Computed values

## MnThO3 [Pnma]
r²SCAN+U results
weak magnetisation μ0M: 7.1 mT